Computed values

DFT-HSE06 predicts that Zn_Cu in tetragonal MgPd9Cu2 intermetallic (P4/mmm) (site fraction 1/8) has a density of states N(E) averaged over approximately E_F ± 0.4 eV of 0.639 states/eV per atom. PBEsol+DMFT predicts that a (110) slab of tetragonal Ir2CoZn intermetallic (P4mm) (5.7-Å-thick slab) has a largest long-lived d-shell local moment in the paramagnetic state of 0.894 Bohr magnetons, a largest unscreened (instantaneous) d-shell local moment of 1.612 Bohr magnetons and a quasiparticle mass enhancement of 1.743. PET-OMat-S (machine-learned potential) predicts that cubic Pd12Al3Cd intermetallic (Im-3m) has a formation energy from the elements of -0.5 eV atom⁻¹. DFT-r2SCAN gives a neutral Ti vacancy in Ti2ZnSb3 (P-4m2) (24-atom cell) a density of states N(E) averaged over approximately E_F ± 0.4 eV of 0.634 states/eV per atom. DFT (LDA) gives neutral W_Se (site 3 of 6) in a sheet of palladium zirconium tungsten selenide PdZrWSe6 (27 atoms per supercell) a WF of 5.4 eV. HSE12s gives monoclinic Hf2TiTaS2Te5Se (Pm) (remark: doubtful: it includes the strain energy of another functional's geometry) an alloy formation enthalpy from the Pm parent compounds Hf3TaS2Te5Se and Ti3TaS2Te5Se of -2.312 meV/atom. DFT-r2SCAN gives neutral V_Sr (next to 4 Ge and 3 Ir) in orthorhombic strontium iridium germanide Sr2IrGe (Amm2) (32 atoms per supercell, pure elements as reference) (remark: doubtful: it includes the strain energy of another functional's geometry) a defect formation enthalpy ΔH_f of 2.1 eV. rev-vdW-DF2 gives Cu_Mo in trigonal ZrMo2O8 (zirconium molybdate) (P-3m1) (doped with 16.7% copper) (remark: doubtful: it relaxed to a cell whose proportions differ from the given one's by over 8%) a theoretical widest band gap in the vicinity of the Fermi level of 2.384 eV and a theoretical ε(lowest unoccupied) − ε(highest occupied) of 0.017 eV. vdW-DF-C09 gives Ga8TeSe3S4 (Cm) (remark: doubtful: it includes the strain energy of another functional's geometry) a formation energy from the elements of -0.6 eV atom⁻¹. DFT-r2SCAN predicts that a (11-20) thin film of niobium indium sulfide NbInS2 (approximately 8 Å thick, with Sb on the outermost Nb sites) (remark: doubtful) has a WF of 4.7 eV. DFT-r2SCAN predicts that Mo_Sb in trigonal CdSb2O6 (P-31m) (site fraction 1/6) has a total spin magnetic moment of the cell of 1 Bohr magnetons and a maximum spin magnetic moment on a single atom of 0.786 Bohr magnetons. PET-OMat-S+D3(BJ) (machine-learned potential) gives a tetragonal ordered Hf0.8Ti0.2Zn(101) slab (P4/mmm) (9.5-Å-thick slab) a specific surface energy of 2.3 J/m². DFT (LDA) predicts that a neutral Ni-on-Cu antisite in Ni3CuAl4 (Pmmm) (32-atom cell) has a density of states N(E) averaged over approximately E_F ± 0.4 eV of 0.358 states/eV per atom. PET-OMAD-S (machine-learned potential) gives orthorhombic lutetium rhodium boride Lu2Rh5B4 (Fmmm) a cell volume per atom of 13 Å3/atom. N12 gives orthorhombic lanthanum nickel nitride La2NiN2 (Fmmm) a cell volume per atom of 17 Å3/atom. r2SCAN+rVV10 predicts that Pd_Cu (next to 4 Al and 8 Cu) in tetragonal Cu5Al4 intermetallic (I4/mmm) (site fraction 1/15) has a substitution energy E_sub of -1.3 eV.